First-principles data

When MgVO3 in Cmcm, No. 63 is calculated with WC, the magnetic moment is 0.20 Bohr magnetons per atom.

We ran MACE-MPA-0 (machine-learned potential) on Co3Zn in Imm2, No. 44 and found that its formation enthalpy is 0.04 eV atom⁻¹.

We ran r²SCAN on CoNiAl3 in Imm2, No. 44 ((100) in-plane biaxial strain of -1%) and found that its density of states within about 0.2 eV of the Fermi energy is 0.572 states/eV per atom, its strain energy per atom is 2.467 meV/atom and its mean biaxial stress (tension positive) is -2.934 GPa.

We ran r2SCANh on C16H8N2 in P-1, No. 2 (pressurized to 1.5 GPa) and found that its theoretical band gap is 1.98 eV.

We ran GGA-PBEsol on ZnIn2GeN4 in I-42m, No. 121 and found that its formation enthalpy is -0.15 eV atom⁻¹.

When CO14 in R-3m is calculated with HSE06+D3, the electron effective mass is 1.85 m₀.

We ran MACE-MPA-0 (machine-learned potential) on HgAl2O4 in P-42m and found that its elastic modulus C44 is 38.89 GPa and its Poisson's ratio (Hill) is 0.319.

When Cs3NaNb4O12 in Im-3m, No. 229 is calculated with AK13 (remark: doubtful), the electron effective mass is 0.48 m₀.

We ran GGA-PBEsol on MnCoGe in I4mm, No. 107 and found that its formation enthalpy is -0.04 eV atom⁻¹.

We ran r²SCAN on Mn3N in P6_322, No. 182 ((10-10) in-plane biaxial strain of -1.6%) and found that its average volume per atom is 11.3 A^3/atom.

When NaCaPbNbO6 in F-43m, No. 216 is calculated with HSE, the D_calc is 5.713 g/cc, the ⟨d_NN⟩ is 2.151 angstrom, the a is 8.112 angstrom and the average of the 12 shortest interatomic distances from the Ca site is 2.869 angstrom.

We ran SevenNet-0 (machine-learned potential) on In2Tl2Al3Bi7 in R3m, No. 160 and found that its average volume per atom is 38.0 A^3/atom.

When KCO2H in Cmcm, No. 63 ((100) in-plane biaxial strain of -2%) is calculated with optPBE-vdW, the electron effective mass is 2.73 m₀.

When NbW2CN2 in Amm2, No. 38 (under uniaxial strain of -3% in the [100] direction, other dimensions fixed) is calculated with r²SCAN, the theoretical band gap is 0.00 eV.

We ran r2SCAN+rVV10 on IrTeBr in P3m1, No. 156 and found that its electron effective mass is 1.04 m₀.

When In6AlP2Sb5 in R3m is calculated with PET-MAD-S 1.6 (machine-learned potential), the average volume per atom is 31.3 A^3/atom.

When CoNiCl6 in P-31m (+2% uniaxial strain along [0001]) is calculated with DFT-LDA (remark: doubtful: the average over energy may be far from the value at the Fermi level itself, and can even change the other way), the density of states within about 0.2 eV of the Fermi energy is 0.524 states/eV per atom.

When Ru3Pt2NiAl2 in P4/mmm, No. 123 (+5.4% shear deformation between [001] and [110]) is calculated with WC, the theoretical band gap is 0.00 eV.

When inverse Heusler Ti2FeGa in F-43m, No. 216 is calculated with SCAN, the density of states within about 0.2 eV of the Fermi energy is 1.639 states/eV per atom and the mean carrier speed at the Fermi energy is 1.572 10⁵ m/s.

We ran MACE-MPA-0 (machine-learned potential) on FeAlO4 in P2_1/c, No. 14 (remark: not the ground state; without LO-TO splitting) and found that its highest optical phonon frequency at Γ is 556 1/cm.

When CaCo2Pb2 in I4/mmm is calculated with HSE, the lowest zone-center optical phonon frequency (negative if imaginary) is 64.24 1/cm.

When Ni2CuSe6 in C2/m, No. 12 is calculated with mBEEF (remark: doubtful: it includes the strain energy of another functional's geometry), the formation enthalpy is -0.09 eV atom⁻¹.

We ran GGA-PBEsol on Li2CdPbO4 in Cmmm, No. 65 and found that its total energy with respect to the P2/m-ordered phase is 23.30 meV/atom.

When RbCo3O6 in C2/m, No. 12 ((010) in-plane biaxial strain of +1%) is calculated with GGA-PBEsol, the maximum first-shell bond length around oxygen is 1.877 angstrom and the lattice strain perpendicular to the (010) planes is -0.414 %.

We ran r²SCAN on Y4Au4SiGe3 in Cm, No. 8 ((010)-plane biaxial strain: +2.4%, cell clamped out of plane) and found that its theoretical band gap is 0.00 eV.

When MgCu2PbSe4 in I-4 is calculated with r²SCAN, the average volume per atom is 24.8 A^3/atom.

When Zn3SnSi2O8 in C2/m, No. 12 is calculated with GGA-PBEsol, the formation enthalpy is -1.81 eV atom⁻¹.

When NaFeClBr3 in P1, No. 1 (lattice fixed to that of AgFeClBr3) is calculated with N12, the maximum spin magnetic moment on a single atom is 3.517 μB.

When Fe4Ir2GaSi in P-4m2, No. 115 is calculated with GGA-PBEsol, the density of states within about 0.2 eV of the Fermi energy is 0.472 states/eV per atom, the spin polarization near the Fermi level is -20.32 %, the VRH shear modulus G is 83.29 GPa, the modulus of elasticity (Hill average) is 224.0 GPa, the elastic modulus C11 is 381.4 GPa and the elastic modulus C12 is 135.0 GPa.

When lutetium monogermanide in Cmcm, No. 63 (lattice fixed to that of YGe) is calculated with DFT-LDA, the density of states within about 0.2 eV of the Fermi energy is 0.465 states/eV per atom and the mean carrier speed at the Fermi energy is 4.996 10⁵ m/s.

We ran AM05 on Nb3Co4Ge4 in Immm, No. 71 (remark: doubtful: it includes the strain energy of another functional's geometry) and found that its formation enthalpy is -0.44 eV atom⁻¹.

We ran HSE on MnFe3Co3 in Fmm2, No. 42 (under uniaxial strain of +2.4% in the [010] direction, other dimensions fixed) and found that its density of states within about 0.2 eV of the Fermi energy is 0.308 states/eV per atom, its spin polarization near the Fermi level is -23.49 % and its maximum spin magnetic moment on a single atom is 3.821 μB.